DFT results

Crystal; Symmetry; System; Functional; Remark; Result
diamond-cubic germanium; Fd-3m; vanadium interstitial defect, at the measured lattice, charge +1, spin 2, about Td symmetry; PBEsol on HSE06 geometries; not a gapped ground state in this method; "total spin-up minus spin-down population of the Ge atoms 1.56 electrons; total spin-up minus spin-down population of the V atoms 2.44 electrons"
zinc-blende Si0.5Ge0.5; -; silicon-site manganese, an ordered alloy, charge -1, spin 2, about Cs symmetry; DD-PBE0 on HSE06 geometries; may be spin-contaminated; "total spin-up minus spin-down population of the Ge atoms -0.19 electrons; total spin-up minus spin-down population of the Mn atoms 4.16 electrons; total spin-up minus spin-down population of the Si atoms 0.03 electrons"
monoclinic ZrO2; P21/c; Ge on Zr's site next to Ta on Zr's site, charge 0, spin 1/2, about C1 symmetry; HSE06 hybrid DFT; this charge is never the stable one; "total spin-up minus spin-down population of the Ge atoms 0.49 electrons; total spin-up minus spin-down population of the O atoms 0.46 electrons; total spin-up minus spin-down population of the Ta atoms 0.01 electrons; total spin-up minus spin-down population of the Zr atoms 0.05 electrons"
α-quartz germania; -; germanium-site hafnium next to germanium-site hafnium, charge +1, spin 1/2, about C1 symmetry; HSE06 hybrid DFT; a lower, rearranged state exists; "total spin-up minus spin-down population of the Ge atoms 0.00 electrons; total spin-up minus spin-down population of the Hf atoms -0.03 electrons; total spin-up minus spin-down population of the O atoms 1.03 electrons"
cubic yttria; -; yttrium-site germanium next to yttrium-site hafnium, charge -1, spin 1/2, on the Y site with 6 O at a mean 2.28 Å and the Y site with 6 O at a mean 2.28 Å, about C1 symmetry; PBEsol on HSE06 geometries; -; "total spin-up minus spin-down population of the Ge atoms 0.49 electrons; total spin-up minus spin-down population of the Hf atoms 0.00 electrons; total spin-up minus spin-down population of the O atoms 0.31 electrons; total spin-up minus spin-down population of the Y atoms 0.20 electrons"
A-type lanthana; -; lanthanum-site germanium next to oxygen-site nitrogen, charge +1, spin 1/2, on the O site with 4 La at a mean 2.39 Å, about C1 symmetry; HSE06 hybrid DFT; this charge is never the stable one; "total spin-up minus spin-down population of the Ge atoms 0.00 electrons; total spin-up minus spin-down population of the La atoms 0.01 electrons; total spin-up minus spin-down population of the N atoms 0.83 electrons; total spin-up minus spin-down population of the O atoms 0.15 electrons"
β-silicon nitride; P6_3/m; silicon-site germanium next to silicon-site magnesium, charge -1, spin 1/2, about Cs symmetry; r²SCAN on HSE06 geometries; -; "total spin-up minus spin-down population of the Ge atoms 0.00 electrons; total spin-up minus spin-down population of the Mg atoms 0.00 electrons; total spin-up minus spin-down population of the N atoms 1.01 electrons; total spin-up minus spin-down population of the Si atoms 0.00 electrons"